Simulation summary

PBEsol on r2SCAN geometries gives vacancy-mediated migration of gold in IrAl [Pm-3m, cubic] (occupying the Ir lattice site, associated with a missing Ir atom) (remark: not checked against measurements; an upper bound; activation energies built on it missed their lab check) a migration barrier in all three dimensions of 4.48 eV and a maximum saddle-point energy of the dopant-moving jumps, with the lowest dopant–vacancy pair as zero of 2.45 eV.
RPBE ΔSCF on r2SCAN+rVV10 geometries predicts that a surface Co atom (bonded to 9 Co, and to Cl of the adsorbate; 0.1 Å above the adsorbate-free surface's top heavy atom; one of 4 alike) beside intact adsorbed TaCl5 on clean Co(0001) (surface concentration Γ = 1.19 nm⁻²) (remark: its lab check passed, but had no case like this; about the mean of a spin-split line) has a XPS chemical shift of Co 2p3/2 from the substrate component of -0.22 eV.
LAK on r2SCAN geometries predicts that an O atom (bonded to 1 Ga and 2 Zn; 3.84 Å from the defect) at interstitial H (charge +1; as a hydroxyl; nearest metals Zn at 2.4 Å, In at 2.5 Å, Zn at 2.6 Å, Ga at 2.8 Å and Zn at 3.5 Å) in amorphous 1:3:2 indium-gallium-zinc oxide (remark: such values missed their lab check; a learned potential made the glass) has a nuclear quadrupole coupling constant C_Q of ¹⁷O of 4.05 MHz.
r2SCAN+rVV10 gives a C atom (bonded to 3 H and C) of intact adsorbed EtSH on bare (010) β-Ga2O3 (surface concentration Γ = 0.73 nm⁻²) (remark: the surface is metastable, as it has a lower form; at best metastable, as a reacted form is lower) a length of the shortest carbon–hydrogen bond of 1.09 Å, a longest C–H bond length of 1.10 Å, a d(C–C) of 1.51 Å and a vertical offset Δz from the highest non-H atom of the pre-adsorption surface of 2.2 Å.
rev-vdW-DF2 gives Nb in place of one Si atom 1.5 Å below the Si-terminated IrSi(011) surface (axes b < a < c) (remark: this method missed its lab check on pure metals; a whole plane shifted sideways, so it may depend on the slab's size) a substitution energy of Nb for Si relative to bulk Nb and bulk Si of 1.17 eV.
rev-vdW-DF2 gives an ordered monolayer of the sulfonic acid C12H26O3S (R-SO3H → RSO3* + H*, R = dodecyl, H* on a surface anion) on clean AlN(10-10) surface (2-molecule cell, 4.32 molecules/nm²) (remark: this kind of calculation missed its lab check; such tilts were far too large) an average chain tilt angle with respect to the surface normal of 39.5 degrees.
DFT-HSE06 predicts that a complex of aluminum incorporated on the silicon sublattice and scandium incorporated on the silicon sublattice in 4H-silicon carbide [P63mc, hexagonal] (4H polytype, charge -1, spin 1/2, on the hexagonal site of Si and the quasi-cubic site of Si, about Cs symmetry, nucleus: C with 4 Si at 1.87 to 1.91 Å, 2.81 Å from the atom with the most spin, mean of 2 alike) has a smallest-magnitude principal value of the ¹³C hyperfine tensor of 11.1 MHz, a principal ¹³C hyperfine coupling constant of intermediate magnitude of 11.2 MHz, a largest-magnitude principal value of the ¹³C hyperfine tensor of 30.2 MHz and a part of the ¹³C hyperfine constant a_iso due to core-electron spin polarization of -6.60 MHz.
TASK on r2SCAN+rVV10 geometries predicts that a shorted FeCAP made of (001)-oriented Pca21 Hf0.5Zr0.5O2 and Mo(110) electrodes (8 cation planes thick, ordered alloy, bcc Mo strained to fit the film, abrupt single-domain model, polarization counted from cubic fluorite, with Pt in place of the metal of the electrode's first plane at its top interface, at the bottom electrode) (remark: the same calculation in r2SCAN+rVV10 missed its lab check; an electrode reconstructed; includes any change in the interface's bonding) has a change in the interfacial barrier E_C − E_F on ferroelectric switching (P away from minus toward the electrode) of 0.40 eV.
r2SCAN+rVV10//rev-vdW-DF2 predicts that CO adsorbed on Al/Cu-terminated η2-CuAl(001) (axes b < c < a) (remark: the same calculation in rev-vdW-DF2 missed its lab check on binding energies) has a Gibbs adsorption energy within the harmonic approximation at 200 °C and 10 Pa of 0.30 eV, a Gibbs adsorption energy within the harmonic approximation at 300 °C and 10 Pa of 0.52 eV and a Gibbs adsorption energy within the harmonic approximation at 400 °C and 10 Pa of 0.74 eV.
DFT-r2SCAN predicts that an In atom (with a share of the trapped electrons; neighbours O at 2.11, 2.18 and 2.25 Å; nearest metal In at 2.89 Å; 4.06 Å from the defect) at interstitial H (charge -1; as a hydroxyl; nearest metals Zn at 2.4 Å, In at 2.5 Å, Zn at 2.7 Å, In at 2.9 Å and In at 3.0 Å) in amorphous 2:1:2 indium-gallium-zinc oxide (remark: such values missed their lab check, which had only other elements; a learned potential made the glass; it may ionize in a larger cell; metals trap two of the electrons, and in HSE06 such forms are almost never as stable as charge +1) has a ¹¹⁵In nuclear quadrupole coupling constant (C_Q) of -310 MHz and an electric field gradient asymmetry parameter of 0.78.
HSE06 ΔSCF on r2SCAN+rVV10 geometries predicts that a surface Hf atom (bonded to 6 O, and to O of the adsorbate; 1.1 Å below the adsorbate-free surface's top heavy atom) beside adsorbed atomic O on monoclinic HfO2(001) hydroxylated to 7.6 bridged OH groups/nm² (surface concentration Γ = 0.95 nm⁻²) (remark: its lab check passed, but had no case like this; its calibration, in a metal, may not carry over; less sure for a transition metal in a compound) has an E_B(Hf 4f7/2) (adsorbate-free surface E_vac = 0, calibrated to one experimental line) of 21.53 eV.
LAK on r2SCAN geometries gives an In atom (bonded to 5 O; 3.06 Å from the defect) at interstitial H (charge -1; as H on metal; nearest metals In at 1.7 Å, In at 2.0 Å, In at 3.1 Å, In at 3.5 Å and Ga at 3.7 Å) in amorphous 10:1:1 indium-gallium-zinc oxide (remark: such values missed their lab check, which had only other elements; a learned potential made the glass; usually not the lowest form at this charge) a ¹¹⁵In nuclear quadrupole coupling constant (C_Q) of 326 MHz.
LAK on r2SCAN geometries predicts that an In atom (bonded to 5 O at 2.10 to 2.20 Å) in amorphous In-Zn oxide (In:Zn = 1:3) (defect-free, quenched sample 6) (remark: such values missed their lab check, which had only other elements; a learned potential made the glass) has a ¹¹⁵In nuclear quadrupole coupling constant (C_Q) of -117 MHz.
PBEsol ΔSCF on HSE06 geometries gives an O atom (bonded to 2 Si at 1.64 to 1.67 Å with an angle of 141°; 2.6 Å from the defect's centre; 0.4 Å into the Si from the interface) at a Si vacancy (charge -1; spin moment 1 μB; 2.9 Å into the Si from the interface) in a stack of SiO2 on Si(110) (remark: atoms' shifts narrowly missed their lab check; one small model of the interface) an O 1s chemical shift due to initial-state effects, relative to the same atom in the defect-free system of 0.02 eV and a final-state contribution to the O 1s core-level shift relative to the same atom without the defect of -0.25 eV.
DFT-r2SCAN gives an extra Ar atom in amorphous Ti35Al15N50 (in one cell, at the highest saddle of the easiest endless path, with nearby atoms Ti 2.41, Ti 2.49, Ti 2.60, N 2.64, N 2.66, Ti 2.66, N 2.72, N 2.76, Ti 2.84 Å away) (remark: a learned potential made the glass) a QTAIM charge on Ar of -0.22 e, an approximate V̄_Ar per atom of 15.9 Å^3, a difference in total cell moment, with added Ar minus host alone of -0.71 μ_B and a largest displacement of any host atom (here N) of 1.93 Å.
rev-vdW-DF2 gives the reaction Ir(CH2CHCH2)(CO)3* → Ir(CH2CHCH)(CO)3* + H* on Ir(211) precovered with 2.2 CH2CHCH2 per nm² (1.82 nm² cell) (remark: this method missed its lab check on clean surfaces' barriers; it binds differently on the clean surface) a transition-state energy relative to that on the clean surface, both referenced to the gas phase of 0.24 eV.